Simulation summary

CaBi2Pb [P4/mmm], +1% uniaxial strain along [100] by TPSS => calculated band gap 0.00 eV
Cu3SSe2 [Cmcm] by DFT-r2SCAN => calculated band gap 0.00 eV
ScB3Sb4 [Imm2], at 3 GPa by DFT (LDA) => calculated band gap 0.00 eV
ordered CdSe0.75S0.25 [Pm-3m], -1% equibiaxial strain in (001) by DFT-PBEsol => calculated band gap 0.00 eV
BaSn3O4, atomically thin sheet by DFT-PBEsol => calculated band gap 1.86 eV
InGaSSe, atomically thin sheet by HSEsol => calculated band gap 2.84 eV
BaFCl [P4/nmm] by DFT-r2SCAN => calculated band gap 5.96 eV
Zr3Al [Pm-3n], lattice parameters set to Nb3Al values by WC => calculated band gap 0.00 eV; vs lab value: unstrained Zr3Al (Pm-3m): band gap 0 eV (a metal, no gap)
Sr2ScNbO6 [Amm2], -1.5% equibiaxial strain in (010) by DFT-PBEsol => calculated band gap 1.41 eV
MoReS2Se2 [P-6m2] by DFT-PBEsol => calculated band gap 0.00 eV
AlSb [F-43m] by GW (G₀W₀@PBE) => calculated band gap 1.75 eV; vs lab value: band gap 1.58 eV (indirect)
B1 barium telluride by rSCAN => calculated band gap 1.91 eV
cubic magnesium germanide by HSE06@PBE => calculated band gap 0.53 eV; vs lab value: band gap 0.54 eV (antifluorite, 298 K, indirect)
α-gallium oxide [R-3c], P = 15 GPa by DFT (LDA) => calculated band gap 3.35 eV; vs lab value: Ga2O3 (α, corundum, R-3c) at ambient pressure: band gap 5.1 eV
MgRuSn4 [I4/mcm], +2.4% (001) biaxial strain, out-of-plane dimension fixed by DFT-r2SCAN => calculated band gap 0.00 eV
In2GeHfO7 [Cm], +3% biaxial strain in the (001) plane by HSE06@PBE => calculated band gap 3.94 eV